## AuIr5S8 (gold iridium sulfide) in F-43m
DFT (r2SCAN) results
N_5d(EF) of Au in states/(eV·Au atom): 0.23
N_5d(EF) of Ir in states/(eV·Ir atom): 0.47
N_3p(EF) of S in states/(eV·S atom): 0.32

## Ti-Co-Zn compound Ti6Co2Zn in Immm
DFT (r2SCAN) results
N_3d(EF) of Ti in states/(eV·Ti atom): 0.95
N_3d(EF) of Co in states/(eV·Co atom): 0.39
N_3d(EF) of Zn in states/(eV·Zn atom): 0.018

## Ca2ScHfBi4 in P2/m
r²SCAN+rVV10 results
N_3d(EF) of Ca in states/(eV·Ca atom): 0.13
N_3d(EF) of Sc in states/(eV·Sc atom): 0.19
N_5d(EF) of Hf in states/(eV·Hf atom): 0.20
N_6s(EF) of Bi in states/(eV·Bi atom): 0.003
N_6p(EF) of Bi in states/(eV·Bi atom): 0.32

## CsCl-type TiRh
DFT (r2SCAN) results
N_3d(EF) of Ti in states/(eV·Ti atom): 1.54
N_4d(EF) of Rh in states/(eV·Rh atom): 0.97

## Mg-Cu compound Mg3Cu5 in Cmmm
DFT (r2SCAN) results
N_3d(EF) of Cu in states/(eV·Cu atom): 0.070

## Y3RuBi in P21/m
r²SCAN+rVV10 results
N_4d(EF) of Y in states/(eV·Y atom): 0.60
N_4d(EF) of Ru in states/(eV·Ru atom): 0.45
N_6s(EF) of Bi in states/(eV·Bi atom): 0.012
N_6p(EF) of Bi in states/(eV·Bi atom): 0.11

## Zr-Rh-Pd compound Zr4RhPd in P4/mcc
DFT (r2SCAN) results
N_4d(EF) of Zr in states/(eV·Zr atom): 1.34
N_4d(EF) of Rh in states/(eV·Rh atom): 0.47
N_4d(EF) of Pd in states/(eV·Pd atom): 0.16

## Ti2VPt in Ama2
DFT (r2SCAN) results
N_3d(EF) of Ti in states/(eV·Ti atom): 0.81
N_3d(EF) of V in states/(eV·V atom): 1.01
N_5d(EF) of Pt in states/(eV·Pt atom): 0.24